* α-quartz SiO2 (P3221), P-for-O substitution, net magnetization 0 μB (q = +3), 1 μB (q = +2): r²SCAN (remark: it has rearranged away from the named sites; one charge is never the lowest (negative U); a lower electronic state was found; an unsure charge correction; such values missed their lab check) Franck–Condon energy EFC in final charge state +3, from the ground-state geometry of initial charge state +2 1.67 eV, Franck–Condon energy EFC in final charge state +2, from the ground-state geometry of initial charge state +3 2.61 eV
* SiMe3(NEt2) adsorbed on bare RuO2(110), undissociated, 0.85 molecules/nm²: rev-vdW-DF2 (remark: at best metastable, as a reacted form is lower in r2SCAN+rVV10) closest bonding distance of adsorbate H to surface Ru 1.98 Å